DFT results

Q: What does r2SCAN meta-GGA give for an In atom (bonded to 6 O; 3.69 Å from the defect) at interstitial H (charge -1; as H on metal; nearest metals Ga at 1.5 Å, In at 2.2 Å, Ga at 2.7 Å, Ga at 3.1 Å and Ga at 3.2 Å) in In-Ga-O in the amorphous phase (In:Ga at. ratio 1:5) (remark: such values missed their lab check, which had only other elements; a learned potential made the glass; usually not the lowest form at this charge)?
A: The ¹¹⁵In nuclear quadrupole coupling constant (C_Q) is 235 MHz and the EFG tensor asymmetry is 0.89.

Task: estimate the LAK on r2SCAN geometries result for an In atom (neighbours O at 2.03, 2.12, 2.18, 2.24 and 2.26 Å; nearest metal In at 3.08 Å; 3.99 Å from the defect) at an O vacancy (charge +2; the missing O was bonded to 3 In and 1 Zn; nearest metals Zn at 2.1 Å, In at 2.4 Å, In at 2.5 Å, In at 3.0 Å and Zn at 3.7 Å) in In-Zn-O in the amorphous phase (In:Zn at. ratio 2:1) (remark: such values missed their lab check, which had only other elements; a learned potential made the glass; includes a lasting rearrangement of the glass).
Answer: ¹¹⁵In nuclear quadrupole coupling constant (C_Q) 346 MHz and EFG tensor asymmetry 0.44